Computed values

Crystal, System, Method, Remark, Result
V on Si's site near the interface of SiO2 on the polar faces of 4H-SiC, "1.3 Å into the 4H-SiC from interface 2, the C face, (000-1), of 4H-SiC against SiO2, at a site bonded to 4 C, Fermi level at the VBM of 4H-SiC, against bcc V and Si", HISS, one site in one model; a hybrid's energy for a metal is a doubtful reference; not checked against measurements, "formation energy, charge state +1 0.58 eV; formation energy, charge state 0 1.46 eV; formation energy, charge state -1 3.68 eV"
CH3CHI adsorbed on Ir(111) precovered with 1.9 hfac per nm², "1.61 nm² cell, hfac: hexafluoroacetylacetonate", optB88-vdW//rev-vdW-DF2, the same calculation in rev-vdW-DF2 missed its lab check on clean surfaces, "formation energy taking CH4(g), HI(g) and H2(g) as reference states 0.55 eV"
BH2 adsorbed on Rh(211) precovered with 1.7 hfac per nm², "1.78 nm² cell, hfac: hexafluoroacetylacetonate", rev-vdW-DF2, this method missed its lab check on clean surfaces; the layer has a lower arrangement that the search missed; the search may have missed a lower arrangement of the layer, formation energy relative to BH3(g) and H2(g) -2.49 eV
RuF2 on the Al/Ru-terminated (110) surface of RuAl, -, r2SCAN+rVV10//rev-vdW-DF2, the same calculation in rev-vdW-DF2 missed its lab check; the slab's lower magnetic state isn't used, formation energy w.r.t. Ru(s) + HF(g) + H2(g) -0.47 eV
CO-precovered Ru(10-15) (8.9 CO per nm²) with adsorbed CHOH, 1.35 nm² cell, optB88-vdW//rev-vdW-DF2, the same calculation in rev-vdW-DF2 missed its lab check on clean surfaces; the search may have missed a lower arrangement of the layer, "formation energy taking CH4(g), H2O(g) and H2(g) as reference states 1.35 eV; weakening of adsorption relative to the clean surface (positive if weaker) 0.50 eV"
Ge monovacancy in the vicinity of the Si0.5Ge0.5(001)/SiO2 interface with Si0.5Ge0.5 epitaxially strained to Si, "6.4 Å into the Si0.5Ge0.5 from interface 1, at a site bonded to 2 Ge + 2 Si, Fermi level at the VBM of Si0.5Ge0.5, against Ge", DFT-r2SCAN, one site in one model; not checked against measurements, "formation energy, charge state -3 4.31 eV"
"SiH2Cl/CoSi2(111) (Si termination, PF3 precoverage 1.8 nm⁻²)", 1.12 nm² cell, rev-vdW-DF2, this method missed its lab check on clean surfaces, "formation energy taking SiH4(g), HCl(g) and H2(g) as reference states -1.70 eV; weakening of adsorption relative to the clean surface (positive if weaker) 0.05 eV"
oxygen vacancy near the a-SiO2/β-Ga2O3(010) interface, "0.4 Å into the amorphous SiO2 from interface 1, at a site bonded to 2 Ga + 1 Si, Fermi level at the VBM of β-Ga2O3, against O2 molecules", HISS, one site in one model; not converged with the cell's size; not checked against measurements, "formation energy, charge state +2 -2.69 eV; formation energy, charge state +1 1.79 eV"
single oxygen vacancy near the interface between (100)-oriented orthorhombic HfO2 and the amorphous Al2O3 beneath it, "0.8 Å into the orthorhombic HfO2 from interface 1, at a site bonded to 1 Al + 2 Hf, Fermi level at the VBM of orthorhombic HfO2, against O2 molecules", HISS, one site in one model; not checked against measurements, "formation energy, charge state +2 -3.69 eV; formation energy, charge state +1 1.52 eV; formation energy, charge state 0 6.88 eV; formation energy, charge state -1 13.19 eV; formation energy, charge state -2 19.56 eV"
"SiHI2 adsorbed on the I-precovered (5.6 nm⁻²), Si-terminated (112) surface of tetragonal WSi2", 1.24 nm² cell, optB88-vdW//rev-vdW-DF2, "the same calculation in rev-vdW-DF2 missed its lab check on clean surfaces; the surface itself rearranges; the layer rearranges into a higher form than its reference, and a lower one may exist; the layer has a lower arrangement that the search missed; may include a further rebuilding of the surface", "formation energy taking HI(g), SiH4(g) and H2(g) as reference states -1.36 eV"
"OH/PtSi(011) (b < a < c setting, Si-terminated) with 7.6 O/nm² preadsorbed", 1.58 nm² cell, rev-vdW-DF2, this method missed its lab check on clean surfaces; the surface itself rearranges; the layer rearranges into a lower form than its reference; may include a further rebuilding of the surface, formation energy relative to H2O(g) and H2(g) -1.12 eV; weakening of adsorption relative to the clean surface (positive if weaker) 0.35 eV
"Al(CH3)2 adsorbed on the CH2CHCH2-precovered (3.0 nm⁻²), Al/Rh-terminated RhAl(110) surface", 1.01 nm² cell, optB88-vdW//rev-vdW-DF2, the same calculation in rev-vdW-DF2 missed its lab check on clean surfaces, formation energy w.r.t. Al(s) + CH4(g) + H2(g) -0.41 eV; weakening of adsorption relative to the clean surface (positive if weaker) -0.21 eV
"AlH(CH3) adsorbed on the CH3-precovered (6.6 nm⁻²), Al/Co-terminated CoAl(110) surface", 0.91 nm² cell, RPBE//rev-vdW-DF2, "the same calculation in rev-vdW-DF2 missed its lab check on clean surfaces; the layer rearranges into a higher form than its reference, and a lower one may exist", formation energy with respect to solid Al and gas-phase CH4 -0.04 eV; weakening of adsorption relative to the clean surface (positive if weaker) 1.08 eV
O vacancy holding one H in amorphous In-Sn oxide (In:Sn = 9:1), "mean over sites, Fermi level at the conduction band minimum, against ½O2 and ½H2", HSE06 (relaxed in HSE06), "a learned potential made the glass; not checked against measurements; some of its traps are shallow in r2SCAN, and may ionise in a larger cell", formation energy of the defect in the +1 charge state 2.43 eV
fluorine interstitial (F_i) in amorphous Ga-Zn oxide with Ga:Zn = 2:1, "mean over 4 sites with 2 Ga around the defect's anion, Fermi level at the conduction band minimum, against ½F2", DFT-HSE06, a learned potential made the glass; not checked against measurements, formation energy of the defect in the -1 charge state -3.38 eV
adsorbed SiH2CH3 on Si-terminated NiSi2(111) carrying 9.5 pre-adsorbed Cl per nm², 1.15 nm² cell, optB88-vdW//rev-vdW-DF2, "the same calculation in rev-vdW-DF2 missed its lab check on clean surfaces; the surface itself rearranges; the layer rearranges into a higher form than its reference, and a lower one may exist", "formation energy taking CH4(g), SiH4(g) and H2(g) as reference states 0.69 eV; weakening of adsorption relative to the clean surface (positive if weaker) 1.21 eV"
near-interface Ga vacancy in a pseudomorphic Al0.25Ga0.75N/GaN(0001) heterostructure, "4.2 Å into the Al0.25Ga0.75N from interface 1, the Ga face, (0001), of GaN against Al0.25Ga0.75N, at a site bonded to 4 N, Fermi level at the VBM of GaN, against α-Ga", DFT-r2SCAN, one site in one model; not checked against measurements, "formation energy, charge state 0 7.44 eV; formation energy, charge state -1 8.38 eV; formation energy, charge state -2 9.69 eV; formation energy, charge state -3 11.38 eV"
oxygen interstitial (O_i) in amorphous In-Zn oxide with In:Zn = 2:1, "at a site where it rests at charge 0 as a peroxide ion, with O bonded to In at 2.16 Å, In at 2.36 Å, In at 2.43 Å, In at 2.57 Å, and O bonded to In at 2.20 Å, In at 2.31 Å, Fermi level at the conduction band minimum, against ½O2", HISS, "a learned potential made the glass; not checked against measurements, and a related check on crystals missed; one site in one model", formation energy of the defect in the -2 charge state -1.13 eV
CNH(ads) on Ni2Al3(10-11) with Al termination, -, optB88-vdW//rev-vdW-DF2, the same calculation in rev-vdW-DF2 missed its lab check, "formation energy taking CH4(g), NH3(g) and H2(g) as reference states 1.29 eV"
"SiH2CH3 adsorbed on the CH3-precovered (5.2 nm⁻²), Ni/Si-terminated NiSi(111) surface", 1.16 nm² cell, r2SCAN+rVV10//rev-vdW-DF2, the same calculation in rev-vdW-DF2 missed its lab check on clean surfaces, "formation energy taking CH4(g), SiH4(g) and H2(g) as reference states -0.28 eV; weakening of adsorption relative to the clean surface (positive if weaker) 0.52 eV"
B on Si's site near the interface of SiO2 on Si0.75Ge0.25(001) strained to Si, "1.1 Å into the amorphous SiO2 from interface 1, at a site bonded to 4 O, Fermi level at the VBM of Si0.75Ge0.25, against α-rhombohedral B and Si", HISS, one site in one model; not checked against measurements, "formation energy, charge state -1 2.95 eV"
F at an interstitial site in a-InGaZnO4, "at a site where it rests at charge -1 as a fluoride ion, with F bonded to In at 2.10 Å, Zn at 2.24 Å, In at 2.32 Å, Fermi level at the conduction band minimum, against ½F2", HSE06 (relaxed in HSE06), a learned potential made the glass; not checked against measurements; one site in one model; includes a lasting rearrangement of the glass, formation energy of the defect in the -1 charge state -3.43 eV
arsenic vacancy (V_As) close to the interface of indium-terminated InAs(001) with HfO2, "5.0 Å into the InAs from interface 1, the upper cation-terminated (001) face of InAs against HfO2, at a site bonded to 4 In, Fermi level at the VBM of InAs, against grey As", HISS, one site in one model; the defect moves or rebonds away from this site; not converged with the cell's size; not checked against measurements, "formation energy, charge state -3 6.49 eV"
CH3N(CH3)CH2CH2NCH3 adsorbed on Al-terminated NiAl(100), -, rev-vdW-DF2, this method missed its lab check, "formation energy taking CH4(g), NH3(g) and H2(g) as reference states 2.69 eV"
an O vacancy near the interface of amorphous La2O3 on amorphous HfO2, "4.5 Å into the amorphous La2O3 from interface 2, at a site bonded to 4 La, Fermi level at the VBM of amorphous La2O3, against O2 molecules", HISS, one site in one model; not checked against measurements, "formation energy, charge state +1 2.26 eV; formation energy, charge state 0 6.78 eV"
a Si vacancy near the interface of SiO2 on Si(001) (model 3), "4.9 Å into the Si from interface 1, at a site bonded to 4 Si, Fermi level at the VBM of Si, against Si", HISS, one site in one model; a nearby site is lower; a lower state of another sort isn't counted; a broken-symmetry spin state; not checked against measurements, "formation energy, charge state 0 4.07 eV"
H_i near the amorphous-Al2O3/β-Ga2O3(-201) heterointerface, "4.3 Å into the β-Ga2O3 from interface 1, bonded to 1 O at charge +1, bonded to 2 Ga at charge -1, Fermi level at the VBM of β-Ga2O3, against H2 molecules", HISS, one site in one model; not checked against measurements, "formation energy, charge state +1 -3.73 eV; formation energy, charge state -1 6.47 eV"
V_Si near the interface of HfO2-capped SiO2 on Si(001), "7.2 Å into the Si from interface 1, the upper (001) face of Si against SiO2, at a site bonded to 4 Si, Fermi level at the VBM of Si, against Si", DFT-r2SCAN, one site in one model; not checked against measurements, "formation energy, charge state -2 5.04 eV"
SiHI2 adsorbed on Si-terminated Mo3Si(110) precovered with 4.4 Cl per nm², 1.35 nm² cell, rev-vdW-DF2, "this method missed its lab check on clean surfaces; the layer rearranges into a higher form than its reference, and a lower one may exist", "formation energy taking HI(g), SiH4(g) and H2(g) as reference states -3.37 eV"
H atom trapped in an O vacancy in amorphous In-Ga-Sn-Zn oxide (In:Ga:Sn:Zn = 2:1:1:2), "mean over sites, Fermi level at the conduction band minimum, against ½O2 and ½H2", HSE06 (relaxed in HSE06), a learned potential made the glass; not checked against measurements, formation energy of the defect in the +1 charge state 2.99 eV
substitutional Ga on the Si site near the interface of Si3N4 on the polar faces of Al0.25Ga0.75N, "3.7 Å into the amorphous Si3N4 from interface 2, the N face, (000-1), of Al0.25Ga0.75N against Si3N4, at a site bonded to 4 N, Fermi level at the VBM of Al0.25Ga0.75N, against α-Ga and Si", DFT-r2SCAN, one site in one model; not checked against measurements, "formation energy, charge state -1 2.51 eV"
H(ads) on tetragonal MoSi2(112) with Si termination and 5.6 I(ads) per nm² already present, 1.24 nm² cell, optB88-vdW//rev-vdW-DF2, the same calculation in rev-vdW-DF2 missed its lab check on clean surfaces; the surface itself rearranges; the search may have missed a lower arrangement of the layer, formation energy with H2(g) as the reference state -0.16 eV; weakening of adsorption relative to the clean surface (positive if weaker) 0.38 eV